Computed values

crystal & symmetry & case & method & result \\
\hline
NaAlSi & P4/nmm & +1% biaxial strain in the (001) plane & PBE+D3(BJ) & near-Fermi-level density of states (DOS, window half-width ≈ 0.2 eV) 0.136 states/eV per atom; ΔE vs. the undeformed cell 1.352 meV per atom; average in-plane stress (tensile positive) 1.116 GPa \\
B2 LiAg & - & +1% (110) biaxial strain & PET-OMat-S (machine-learned potential) & frequency of the lowest Γ-point optical mode (negative values denote imaginary frequencies) 291.0 cm⁻¹ \\
SnIn2 & Fm-3m & - & MS2 & mean atomic volume 29.9 A^3/atom \\
AgCuS (copper silver sulfide) & Cmcm, orthorhombic & - & PET-OMAD-S (machine-learned potential) & ΔEf -0.10 eV/atom \\